Q: What does r²SCAN give for a Ti-for-Nb substitution (Ti_{Nb}) in FeNbGe2 in P4/nmm (sublattice concentration 1/8)?
A: The substitution energy is -0.4 eV.

Q: What does WC give for a (10-10)-oriented film of MgIn2As2 (around 10 Å in thickness, indices relative to the ordered structure's axes, outermost In exchanged for Al)?
A: The work function is 4.7 eV.

Q: What does PBEsol give for a neutral Ga self-interstitial (Ga_{i}) in SrGa2B2O7 in Cmcm (48-atom simulation cell)?
A: The net spin moment of the cell is 1 μB and the largest spin moment on one atom is 0.126 μB.

Task: estimate the MS-B86bl result for Mn substituting for Fe in Nb2V3Fe in R-3m (1 in 4).
Answer: density of states within about 0.4 eV of the Fermi level 0.908 states/eV per atom

Task: estimate the r²SCAN result for Ti4Nb3MoFe4 in P2/m.
Answer: density 7.267 g/cm³, mean distance to the nearest neighbour 2.524 Å, lattice constant a 5.376 Å, lattice constant b 5.179 Å, lattice constant c 6.480 Å and β of the conventional cell 90.09 °

Q: What does BEEF-vdW give for neutral antisite Cu on the Pt sublattice (Cu_{Pt}) (site 3 of 4) in WPt9Cu2 in P4/mmm (48 atoms per supercell, pure elements as reference) (remark: doubtful: it includes the strain energy of another functional's geometry)?
A: The formation energy is -0.2 eV.

Q: What does r²SCAN+D3(BJ) give for a 2D sheet of MgBi2F12 in P-1 (1-layer-thick film)?
A: The ionization potential is 11.1 eV.

Q: What does r²SCAN give for AgAl8 in I4/mmm?
A: The lattice constant a is 8.526 Å, the lattice constant c is 3.994 Å, the density is 3.704 g/cm³, the mean distance to the nearest neighbour is 2.828 Å and the shortest distance between two atoms is 2.827 Å.